PBE0-D3(BJ) on r2SCAN+rVV10 geometries gives one Cl2 molecule in amorphous SiO2 network (remark: not checked against measurements; a learned potential made the glass) a median E_a for permeation (highest transition state on the easiest route through the glass vs. the free gas, n = 5 cells) of 1.27 eV and a median migration energy E_m of 5 model cells (deepest site to the peak of the lowest-barrier path across the glass) of 1.81 eV.